Calculated properties

BaSr2Mg2O5 in C2/m was studied in r2SCAN, where its avg. NN distance at the Mg site (6 neighbors) equals 2.311 Å. Within HSE06, MgBi2F8 in C2/m is found to have an avg. NN distance at the Mg site (6 neighbors) of 1.997 Å.